Calculated properties

According to DFT (PBEsol), Nb3N (Pnma) has a ΔEf of -0.71 eV/atom.